Calculated properties

Within r²SCAN + spin-orbit coupling, MnGa2Al6 (No. 189) is found to have a magnetic anisotropy constant of 0.18 MJ/m³, a magnetic anisotropy energy of 0.15 meV per magnetic atom and a magnetic anisotropy field of 2.0 T.
Within r²SCAN + spin-orbit coupling, FePt2Zn (No. 139) is found to have an orbital moments (spins along c, Fe) of 0.066 μB, an orbital moments (spins along c, Pt) of 0.073 μB, an orbital moments (spins along a, Fe) of 0.064 μB and an orbital moments (spins along a, Pt) of 0.068 μB.